DFT results

[r2SCAN meta-GGA] Ga₁.₂₅Al₀.₇₅O₃ (C2/m), random-alloy phase: mixing energy = 5.0 meV/atom, interaction parameter = 0.053 eV per shared site, density = 5.12 g/cm³, volume above Vegard's law = 0.0 %
[r²SCAN+rVV10 with HSE06 band edges] Cd2ZnSe2S (Cmc21), N on S's site, in the growth that favours it most (remark: further charges may be stable): formation energy with Fermi level at valence band top (charge 0) = 2.92 eV, formation energy with Fermi level at valence band top (charge -1) = 3.21 eV
[r²SCAN+rVV10 with HSE06 band edges] spinel CdSc₂Se₄, interstitial Sc (remark: further charges may be stable): unpaired electrons (charge +3) = 0.00, unpaired electrons (charge +2) = 1, unpaired electrons (charge +1) = 0.00
[r²SCAN+rVV10] Ag2BiTe3 (P21/m): volume = 29.4 Å³/atom
[HSE06 hybrid DFT] ordered Mg₀.₅Cd₀.₅Te₀.₂₅Se₀.₇₅ (C2), interstitial H atom: transition level above valence band (+1/-1) = 1.62 eV, transition level below conduction band (+1/-1) = 0.77 eV
[r2SCAN meta-GGA] ZrGe2O6 (C2/c), (110) surface, ending in GeO2 over O: outer atoms move out from slab middle (Ge) = 0.01 Å
[HSE06 hybrid DFT] theta-aluminium oxide, defect pair of an interstitial H atom and an Al monovacancy (remark: v_Al–H_i(-4) may not be converged; v_Al(-3) may not be converged): binding energy (positive if they attract) (v_Al(-3) + H_i(-1) → v_Al–H_i(-4)) = -0.77 eV
[r2SCAN meta-GGA] (111)-oriented L12 Fe₃Ga surface (Pm3̄m), outermost layer Fe₃Ga, subsurface Fe₃Ga: work function = 4.74 eV